Relaxed structures from a DFT study of an ordered monolayer of the phosphonic acid C12H27O3P (R-PO(OH)2 → RPO3H* + ½ H2, R = dodecyl) on bare Rh(111)

They can include metastable forms, forms that only their symmetry keeps from distorting, and reference structures, such as a clean host or a free molecule. Many lattices were held, and may come from another functional. Learned potentials proposed many of the starting structures, and made any amorphous part.

A slab (24 C, 52 H, 6 O, 2 P and 28 Rh atoms), relaxed in rev-vdW-DF2 with the first 14 atoms held:
112
Lattice="-6.6964 -6.9591 0 4.0178 -2.3197 0 0 0 42" pbc="T T F"
Rh -2.678 -7.732 1
Rh -4.018 -5.413 1
Rh -1.339 -5.413 1
Rh -2.679 -3.093 1
Rh 0 -3.093 1
Rh 2.679 -3.093 1
Rh 1.339 -0.773 1
Rh -5.357 -6.186 3.187
Rh -2.678 -6.186 3.187
Rh 0 -6.186 3.187
Rh -1.339 -3.866 3.187
Rh 1.339 -3.866 3.187
Rh 0 -1.546 3.187
Rh 2.679 -1.546 3.187
Rh -1.338 -2.323 5.339
Rh 1.343 -2.317 5.327
Rh -6.687 -6.953 5.375
Rh -4.017 -6.955 5.37
Rh -1.343 -6.957 5.384
Rh -2.67 -4.632 5.402
Rh -0.002 -4.648 5.36
Rh -4.017 -5.419 7.507
Rh -0.002 -3.088 7.474
Rh 2.67 -3.113 7.48
Rh 1.316 -0.804 7.537
Rh -2.679 -7.744 7.583
Rh -1.34 -5.425 7.598
Rh -2.663 -3.083 7.578
O 1.331 -1.309 9.573
O -2.812 -7.844 9.708
O -1.129 -5.624 9.689
O 1.379 -4.95 9.685
H -5.381 -5.843 10.35
P -4.194 -7.696 10.381
P 0.019 -4.947 10.441
H -1.247 -3.132 10.36
O -4.485 -6.169 10.714
O -0.409 -3.468 10.83
H 2.827 -2.671 11.65
H -3.233 -4.44 11.693
C 2.624 -1.623 11.941
C 0.369 -5.784 11.995
H 0.498 -1.825 12.247
H -1.678 -6.382 12.368
H -3.17 -8.217 12.464
H 1.181 -5.219 12.488
C 1.385 -1.546 12.838
C -0.817 -5.988 12.94
H -5.459 -7.468 13.19
H -1.14 -5.019 13.363
H -4.179 -5.608 13.607
H 1.773 -3.502 13.654
C 1.515 -2.493 14.029
C -0.46 -6.964 14.063
H -0.598 -2.892 14.258
H -2.501 -7.519 14.521
H -3.582 -4.276 14.602
H 2.372 -2.185 14.659
C 0.261 -2.599 14.894
C -1.59 -7.198 15.062
H 0.006 -1.609 15.317
H -5.003 -6.877 15.629
H -1.857 -6.242 15.554
H 0.694 -4.598 15.583
C 0.435 -3.615 16.022
C -5.262 -5.921 16.125
H -1.665 -4.061 16.323
H -3.288 -8.781 16.591
H 1.309 -3.326 16.638
H -4.346 -5.608 16.664
C -0.782 -3.777 16.93
C -2.37 -8.476 17.131
H -1.035 -2.804 17.394
H -0.312 -5.795 17.549
H -2.622 -7.52 17.631
H 0.89 -1.207 17.688
C -0.551 -4.822 18.021
C -6.053 -7.208 18.186
H -2.631 -5.291 18.409
H 0.351 -4.545 18.602
H -5.133 -6.908 18.727
H 2.614 -3.096 18.654
C -1.727 -5 18.98
C 3.534 -2.792 19.193
H -1.969 -4.028 19.451
H -1.213 -7.011 19.595
H -3.41 -8.791 19.686
H 0.087 -2.482 19.764
C -1.45 -6.038 20.067
C -0.152 -1.519 20.256
H -3.51 -6.541 20.511
H -0.536 -5.745 20.621
H 1.821 -4.356 20.746
H 0.773 -1.218 20.787
C -2.601 -6.218 21.056
C -1.272 -1.73 21.275
H -2.854 -5.24 21.508
H -2.036 -8.2 21.71
H 2.506 -3.084 21.761
H -0.701 -3.731 21.858
C -2.288 -7.223 22.165
C -0.933 -2.766 22.346
H -4.353 -7.731 22.659
H -1.376 -6.896 22.699
H -2.989 -3.27 22.879
H -0.005 -2.461 22.864
C -3.431 -7.397 23.164
C -2.052 -2.958 23.37
H -3.661 -6.445 23.672
H -3.184 -8.141 23.938
H 1.757 -4.34 23.909
H -1.792 -3.726 24.116
